First-principles data

1. glassy InGaZnO4, H atom (of a hydroxyl; nearest O at 0.971 and 2.39 Å; its O has Zn at 2.05 Å (which has 4 O), Zn at 2.09 Å (5 O), In at 2.28 Å (6 O)) at interstitial H (charge +1; as a hydroxyl; nearest metals Zn at 2.3 Å, Zn at 2.3 Å, Zn at 2.5 Å, In at 2.6 Å and Ga at 2.9 Å): DFT-r2SCAN (remark: such values missed their lab check, which had only other elements; a learned potential made the glass) electric quadrupole coupling constant C_Q of the ²H nucleus 0.287 MHz, quadrupole asymmetry parameter η 0.02